Relaxed structures from a DFT study of the etch step HCl(g) → Cl (on 2 La) + H (on 1 O), with the surface's La-O formed (HCl splitting its H-Cl bond, starting over La and O) on bare hexagonal La2O3(0001)

They can include metastable forms, forms that only their symmetry keeps from distorting, and reference structures, such as a clean host or a free molecule. Many lattices were held, and may come from another functional. Learned potentials proposed many of the starting structures, and made any amorphous part.

A slab (1 Cl, 1 H, 36 La and 54 O atoms), relaxed in r2SCAN+rVV10 with the first 45 atoms held:
92
Lattice="11.7859 0 0 -5.893 10.2069 0 0 0 27.5" pbc="T T F"
O 1.963 1.134 6
O 5.891 1.134 6
O 9.82 1.134 6
O -0.001 4.536 6
O 3.927 4.536 6
O 7.856 4.536 6
O -1.966 7.938 6
O 1.963 7.938 6
O 5.891 7.938 6
La -0.001 2.267 6.603
La 3.928 2.267 6.603
La 7.856 2.267 6.603
La -1.965 5.67 6.603
La 1.963 5.67 6.603
La 5.892 5.67 6.603
La -3.93 9.072 6.603
La -0.001 9.072 6.603
La 3.928 9.072 6.603
O 3.926 0 8.106
O 7.855 0 8.106
O 11.784 0 8.106
O 1.962 3.402 8.106
O 5.891 3.402 8.106
O 9.819 3.402 8.106
O -0.002 6.805 8.106
O 3.926 6.805 8.106
O 7.855 6.805 8.106
La 1.96 1.131 9.585
La 5.888 1.131 9.585
La 9.817 1.131 9.585
La -0.005 4.533 9.585
La 3.924 4.533 9.585
La 7.853 4.533 9.585
La -1.969 7.936 9.585
La 1.96 7.936 9.585
La 5.888 7.936 9.585
O -0.004 2.265 10.241
O 3.924 2.265 10.241
O 7.853 2.265 10.241
O -1.968 5.668 10.241
O 1.96 5.668 10.241
O 5.889 5.668 10.241
O -3.933 9.07 10.241
O -0.004 9.07 10.241
O 3.924 9.07 10.241
O 9.783 1.132 11.987
O 5.914 1.156 11.977
O 3.891 4.532 12.048
O 7.851 4.482 11.973
O 0.017 4.556 12.032
O 1.964 1.099 12.074
O -1.975 7.945 12.095
O 1.962 7.929 12.057
O 5.907 7.971 12.104
La 3.945 2.246 12.684
La -0.029 2.262 12.687
La 7.853 2.258 12.678
La -2.008 5.634 12.664
La 1.969 5.674 12.666
La 5.909 5.654 12.709
La 0 9.126 12.674
La 3.92 9.099 12.697
La -3.915 9.067 12.756
O 4.159 0.165 14.102
O 7.876 6.442 14.102
O 7.85 0.021 14.155
O 11.549 0.268 14.241
O -1.876 3.386 14.222
O 5.844 3.439 14.186
O -0.05 6.787 14.239
O 3.961 6.784 14.207
O 1.817 3.281 14.283
O -3.884 9.008 15.341
La -0.019 4.618 15.634
La -1.876 7.871 15.588
La 1.974 1.135 15.665
La 5.86 1.136 15.691
La 9.754 1.086 15.71
La 3.941 4.544 15.7
La 7.843 4.565 15.717
La 1.925 7.922 15.652
La 5.812 7.954 15.763
O 7.832 2.269 16.247
O 1.958 5.667 16.247
O 3.816 9.038 16.228
O 3.884 2.262 16.303
O -1.958 5.694 16.342
O -0.02 9.063 16.29
O 5.865 5.7 16.356
O -0.058 2.422 16.68
H 0.031 2.033 17.563
Cl -5.245 9.948 17.944

A slab (1 Cl, 1 H, 36 La and 54 O atoms), relaxed in r2SCAN+rVV10 with the first 45 atoms held:
92
Lattice="11.7859 0 0 -5.893 10.2069 0 0 0 27.5" pbc="T T F"
O 1.963 1.134 6
O 5.891 1.134 6
O 9.82 1.134 6
O -0.001 4.536 6
O 3.927 4.536 6
O 7.856 4.536 6
O -1.966 7.938 6
O 1.963 7.938 6
O 5.891 7.938 6
La -0.001 2.267 6.603
La 3.928 2.267 6.603
La 7.856 2.267 6.603
La -1.965 5.67 6.603
La 1.963 5.67 6.603
La 5.892 5.67 6.603
La -3.93 9.072 6.603
La -0.001 9.072 6.603
La 3.928 9.072 6.603
O 3.926 0 8.106
O 7.855 0 8.106
O 11.784 0 8.106
O 1.962 3.402 8.106
O 5.891 3.402 8.106
O 9.819 3.402 8.106
O -0.002 6.805 8.106
O 3.926 6.805 8.106
O 7.855 6.805 8.106
La 1.96 1.131 9.585
La 5.888 1.131 9.585
La 9.817 1.131 9.585
La -0.005 4.533 9.585
La 3.924 4.533 9.585
La 7.853 4.533 9.585
La -1.969 7.936 9.585
La 1.96 7.936 9.585
La 5.888 7.936 9.585
O -0.004 2.265 10.241
O 3.924 2.265 10.241
O 7.853 2.265 10.241
O -1.968 5.668 10.241
O 1.96 5.668 10.241
O 5.889 5.668 10.241
O -3.933 9.07 10.241
O -0.004 9.07 10.241
O 3.924 9.07 10.241
O 5.922 1.131 11.986
O 9.791 1.158 11.975
O 0.028 4.532 12.045
O 7.854 4.481 11.974
O 3.903 4.558 12.032
O 1.955 1.098 12.073
O 1.957 7.928 12.061
O 5.897 7.946 12.097
O -1.987 7.972 12.106
La -0.027 2.247 12.684
La 3.949 2.263 12.688
La 7.852 2.256 12.681
La 5.928 5.634 12.665
La -1.989 5.654 12.711
La 1.949 5.672 12.665
La 0.002 9.1 12.7
La 3.92 9.129 12.676
La -3.95 9.069 12.755
O 7.861 0.02 14.149
O 11.54 0.173 14.109
O 7.832 6.434 14.111
O 4.156 0.277 14.246
O -1.917 3.439 14.192
O 5.788 3.388 14.224
O -0.049 6.777 14.207
O 3.976 6.791 14.242
O 2.1 3.274 14.285
O -3.983 9.009 15.339
La 3.94 4.617 15.634
La 1.998 7.92 15.646
La 5.795 7.871 15.595
La 1.945 1.137 15.664
La 5.943 1.085 15.722
La 9.847 1.137 15.698
La -0.025 4.541 15.707
La 7.861 4.566 15.724
La -1.893 7.949 15.763
O 7.868 2.267 16.246
O 1.961 5.665 16.241
O 0.106 9.033 16.218
O 0.036 2.261 16.319
O 3.939 9.062 16.298
O -1.947 5.699 16.369
O 5.876 5.693 16.35
O 3.974 2.43 16.691
H 3.884 2.045 17.576
Cl -2.594 9.944 17.931

A slab (1 Cl, 1 H, 36 La and 54 O atoms), relaxed in r2SCAN+rVV10 with the first 45 atoms held:
92
Lattice="11.7859 0 0 -5.893 10.2069 0 0 0 27.5" pbc="T T F"
O 1.963 1.134 6
O 5.891 1.134 6
O 9.82 1.134 6
O -0.001 4.536 6
O 3.927 4.536 6
O 7.856 4.536 6
O -1.966 7.938 6
O 1.963 7.938 6
O 5.891 7.938 6
La -0.001 2.267 6.603
La 3.928 2.267 6.603
La 7.856 2.267 6.603
La -1.965 5.67 6.603
La 1.963 5.67 6.603
La 5.892 5.67 6.603
La -3.93 9.072 6.603
La -0.001 9.072 6.603
La 3.928 9.072 6.603
O 3.926 0 8.106
O 7.855 0 8.106
O 11.784 0 8.106
O 1.962 3.402 8.106
O 5.891 3.402 8.106
O 9.819 3.402 8.106
O -0.002 6.805 8.106
O 3.926 6.805 8.106
O 7.855 6.805 8.106
La 1.96 1.131 9.585
La 5.888 1.131 9.585
La 9.817 1.131 9.585
La -0.005 4.533 9.585
La 3.924 4.533 9.585
La 7.853 4.533 9.585
La -1.969 7.936 9.585
La 1.96 7.936 9.585
La 5.888 7.936 9.585
O -0.004 2.265 10.241
O 3.924 2.265 10.241
O 7.853 2.265 10.241
O -1.968 5.668 10.241
O 1.96 5.668 10.241
O 5.889 5.668 10.241
O -3.933 9.07 10.241
O -0.004 9.07 10.241
O 3.924 9.07 10.241
O 7.81 4.513 11.943
O 5.921 1.134 11.978
O 9.815 1.131 12.039
O 3.949 4.562 11.974
O 5.889 7.929 12.025
O 1.924 1.112 12.149
O 0.033 4.499 12.117
O 1.95 7.933 12.063
O -1.974 7.987 12.116
La 3.956 2.286 12.688
La 7.866 2.289 12.681
La -2.032 5.631 12.673
La 2.014 5.649 12.658
La 5.915 5.67 12.681
La 0.008 9.124 12.659
La 3.938 9.073 12.703
La -0.056 2.238 12.756
La -3.985 9.037 12.751
O 9.591 3.539 14.069
O 7.873 6.571 14.07
O 5.738 10.076 14.123
O 7.792 0.052 14.217
O 2.346 3.455 14.249
O 3.931 6.724 14.212
O -0.015 6.783 14.247
O 4.133 0.309 14.255
O 5.841 3.369 14.277
O 0.004 2.373 15.531
La 1.95 1.118 15.586
La 0.011 4.659 15.604
La -1.86 7.875 15.606
O -3.826 9.024 15.633
La 5.999 1.098 15.672
La 7.871 4.543 15.696
La 3.952 4.652 15.674
La 1.923 7.914 15.659
La 9.837 1.069 15.765
La 5.851 8 15.778
O 3.81 9.009 16.216
O 7.922 2.254 16.344
O -1.936 5.681 16.341
O 1.958 5.678 16.341
O 5.918 5.738 16.333
O 0.001 9.063 16.325
O 3.905 2.257 16.771
H 3.877 2.241 17.735
Cl 0.258 0.216 17.808
